MnBaAs₂O₈ in C2/m, Hᵢ (q = 0) defect, pure-element reservoirs, 36-atom supercell / DFT (r2SCAN) (remark: not the ground state) / ΔE_f -0.36 eV
SnMoTi in I4/mmm, Mo_Ti (q = 0) defect, pure-element reservoirs, 30-atom supercell / DFT (r2SCAN) / ΔE_f 0.86 eV
V₅B₂Ge in I4/mcm, Oᵢ (q = 0) defect, pure-element reservoirs, 32-atom supercell / r2SCAN+rVV10 (remark: doubtful: it includes the strain energy of another functional's geometry) / ΔE_f -2.92 eV
Si₅C₃ in I-42m, V_C (q = 0) defect (site 1 of 2), 40-atom supercell, C-rich conditions / PET-OMat-S (machine-learned potential) / ΔE_f 2.67 eV
Mg3ZrAu2 in Pmc21, neutral Zr-on-Mg antisite (next to 5 Au, 4 Mg and 4 Zr), 24-atom cell, from the pure elements / PET-OMat-S (machine-learned potential) / ΔE_f 0.43 eV
ordered Ga₀.₂₅Al₀.₇₅As in R3m, V_As (q = 0) defect (site 8 of 8), pure-element reservoirs, 48-atom supercell / WC (remark: doubtful: it includes the strain energy of another functional's geometry) / ΔE_f 3.70 eV
Nb₃Ti₂CN₄ in P-6m2, V_Nb (q = 0) defect (site 2 of 2), pure-element reservoirs, 40-atom supercell / PET-OMAD-S (machine-learned potential) / ΔE_f 3.58 eV
LaMgSb₂ in P4/nmm, V_Sb (q = 0) defect (4-fold site), pure-element reservoirs, 32-atom supercell / hybrid DFT (HSE06) (remark: doubtful: it includes the strain energy of another functional's geometry) / ΔE_f 2.90 eV
VTi₉Si₆ in P312, neutral native vanadium interstitial, pure-element reservoirs, 32-atom supercell / hybrid DFT (HSE06) (remark: doubtful: it includes the strain energy of another functional's geometry) / ΔE_f 2.95 eV
ReMo₂NbS₈ in Imm2, Sᵢ (q = 0) defect, pure-element reservoirs, 24-atom supercell / vdW-DF-cx (remark: doubtful: it includes the strain energy of another functional's geometry) / ΔE_f 2.17 eV
Zr2TaGe2 in P4/mbm, neutral Ta vacancy, 40-atom cell, from the pure elements / PET-MAD-S 1.6 (machine-learned potential) / ΔE_f 1.72 eV
Nb₃Ti in Fm-3m, Ti_Nb (q = 0) defect (next to 8 Nb), 32-atom supercell, Ti-rich conditions / hybrid DFT (HSE06) (remark: doubtful: it includes the strain energy of another functional's geometry) / ΔE_f 0.32 eV